r2SCAN+rVV10 run on tetragonal Hf0.5Zr0.5O2:Sr,Ta (P42/nmc, 6.25% Sr and 12.5% Ta relative to all cations), 0 GPa, Hf13Zr13Ta4Sr2O64 quasirandom supercell, single configuration (remark: the tetragonal cell is distorted, and is tetragonal only on average) finished: mean Born effective charge of Ta = 6.29 e, mean Born effective charge of Hf = 5.32 e, mean Born effective charge of Zr = 5.41 e, mean Born effective charge of Sr = 2.60 e, mean Born effective charge of O = -2.65 e